VZn7 (Fm-3m), neutral antisite Zn on the vanadium sublattice (Zn_V), 32-atom supercell, V-rich conditions; r²SCAN (remark: doubtful: the cells may be in different spin or electronic states, so their differences needn't come from the stated change); formation enthalpy: 0.70 eV
Zr3Nb5C4N4 (P1), neutral antisite C on the N sublattice (C_N) (site 2 of 4), 32-atom simulation cell, with respect to the elemental phases; GGA-PBEsol; formation enthalpy: 1.93 eV
W3VS7Se (Pm), neutral missing S atom (Va_S) (site 3 of 7), 24-atom simulation cell, with respect to the elemental phases; HSE06+D3(BJ) (remark: doubtful: it includes the strain energy of another functional's geometry); formation enthalpy: 3.57 eV
ScRuRh2B (P4/mmm), neutral H interstitial defect (H_i), 30-atom simulation cell, with respect to the elemental phases; r2SCAN+rVV10; formation enthalpy: -0.54 eV
ordered Si3.5Ge1.5C2 (R3), neutral missing Si atom (v_Si) (next to 1 C), 42-atom simulation cell, with respect to the elemental phases; GGA-PBEsol; formation enthalpy: 2.01 eV
Ga8Se3S5 (P3m1), neutral S vacancy (site 3 of 5), 48-atom cell, from the pure elements; rVV10; formation enthalpy: 3.08 eV
ordered In0.625Al0.375As0.5Sb0.5 (R3m), neutral missing As atom (v_As) (site 1 of 4), 48-atom simulation cell, with respect to the elemental phases; r²SCAN; formation enthalpy: 3.54 eV
Ba2Au3Sn4As (P-4m2), neutral Au self-interstitial (Au_i), 30-atom simulation cell, with respect to the elemental phases; r²SCAN; formation enthalpy: 0.52 eV
Ga2Al2N3P (R3m), neutral P-on-Ga antisite (next to 1 N), 32-atom cell, from the pure elements; GGA-PBEsol; formation enthalpy: 0.46 eV
Cs2NbClI5 (I4mm), neutral missing Cl atom (v_Cl), 36-atom simulation cell, with respect to the elemental phases; r2SCAN+SOC (remark: doubtful: it includes the strain energy of another functional's geometry); formation enthalpy: 2.85 eV
Sc2TiPt9 (P4/mmm), neutral missing Pt atom (v_Pt) (site 2 of 4), 24-atom simulation cell, with respect to the elemental phases; HSE (remark: doubtful: it includes the strain energy of another functional's geometry); formation enthalpy: 2.04 eV
CaSc2Cu9 (C2/m), neutral Cu-on-Sc antisite, 36-atom cell, from the pure elements; GGA-PBEsol; formation enthalpy: 0.81 eV
ordered InP0.5As0.5 (P3m1), neutral missing P atom (v_P), 36-atom simulation cell, with respect to the elemental phases; BLYP (remark: doubtful: it includes the strain energy of another functional's geometry); formation enthalpy: 1.66 eV
MoMnCo2 (P4/mmm), neutral Mo vacancy, 32-atom cell, from the pure elements; r2SCAN+rVV10 (remark: doubtful: it includes the strain energy of another functional's geometry); formation enthalpy: 3.05 eV
Zr2MoRh (Fm-3m), neutral antisite Mo on the Zr sublattice (Mo_Zr), 32-atom simulation cell, with respect to the elemental phases; LDA (remark: doubtful: it includes the strain energy of another functional's geometry); formation enthalpy: 0.96 eV
MgY2HfO6 (R3), neutral O vacancy (site 1 of 2), 40-atom cell, from the pure elements; r2SCAN+D3(BJ); formation enthalpy: 7.26 eV
AuPS2, neutral antisite S on the P sublattice (S_P) in a sheet, 32-atom simulation cell, with respect to the elemental phases; GGA-PBEsol; formation enthalpy: 1.89 eV
ordered In0.875Ga0.125P0.375As0.625 (P1), neutral antisite P on the As sublattice (P_As) (site 4 of 5), 32-atom simulation cell, with respect to the elemental phases; HSE (remark: doubtful: it includes the strain energy of another functional's geometry); formation enthalpy: 0.05 eV
Ga2AlNP2 (Cm), neutral Ga self-interstitial (Ga_i), 36-atom simulation cell, with respect to the elemental phases; HSE (remark: doubtful: it includes the strain energy of another functional's geometry); formation enthalpy: 1.76 eV
Sc3In3Ga2N8 (Cm), neutral Ga vacancy (5-fold site), 48-atom cell, from the pure elements; LDA (remark: doubtful: it includes the strain energy of another functional's geometry); formation enthalpy: 4.20 eV
CaPdAlSi2 (I-4m2), neutral missing Si atom (v_Si), 45-atom simulation cell, with respect to the elemental phases; SevenNet-l3i5 (machine-learned potential); formation enthalpy: 0.57 eV
Hf4TiCN4 (I4/m), neutral missing N atom (v_N), 30-atom simulation cell, with respect to the elemental phases; r²SCAN (remark: doubtful); formation enthalpy: 3.58 eV
TiTa3Nb2C3 (P3m1), neutral C vacancy (site 3 of 3), 36-atom cell, from the pure elements; MACE-MPA-0 (machine-learned potential); formation enthalpy: 2.52 eV
Cs2SnCl4Br2 (I4/mmm), neutral Cl self-interstitial (Cl_i), 36-atom simulation cell, with respect to the elemental phases; HSE (remark: doubtful: it includes the strain energy of another functional's geometry); formation enthalpy: 1.53 eV